First-principles data

monoclinic In2Ga3ScN6 in Pm, #6 by mBJ → electron effective mass 0.24 electron masses
InAl4P3As2 in Imm2 by PBEsol (remark: doubtful) → electron effective mass 0.36 electron masses
rhombohedral Sb2SeTe2 in R3m, #160, sheet, number of layers: 1 by LDA → electron effective mass 0.10 electron masses
rhombohedral Mg2HfSnO6 in R3, #146 by WC → electron effective mass 0.40 electron masses
rhombohedral ScSbSe2Te in R3m, #160 by AM05 (remark: doubtful: the gap is so narrow that the bands may be inverted) → electron effective mass 0.72 electron masses
hexagonal CsTlMg2Cl6 in P-6m2, #187 by PBEsol → electron effective mass 0.54 electron masses
hexagonal WAsBr in P63mc, #186 by LDA → electron effective mass 0.46 electron masses
BaSr3S6 in Imm2 by PBEsol+D3(BJ) (remark: doubtful) → electron effective mass 0.52 electron masses
Ca2GaTaO6 in I4/m by PBEsol (remark: doubtful) → electron effective mass 0.82 electron masses
Ba2Ag4HfZrO8 in P-1 by PBEsol → electron effective mass 0.52 electron masses
monoclinic Pb12S10TeSe in C2/m, #12 by PBE → electron effective mass 0.16 electron masses
monoclinic Sn3Si2GeO12 in P2, #3 by PBE → electron effective mass 0.50 electron masses
monoclinic Pb5S4Se in C2/m, #12 by RPBE (remark: doubtful) → electron effective mass 0.16 electron masses
3R-MoS2 in R3m, sheet, 1 layer by PBE+D3(BJ) → electron effective mass 0.48 electron masses
hexagonal Na3Sb in P63/mmc, #194 by PBEsol → electron effective mass 0.07 electron masses
monoclinic YScTa2O8 in P2, #3 by PBEsol (remark: doubtful) → electron effective mass 1.72 electron masses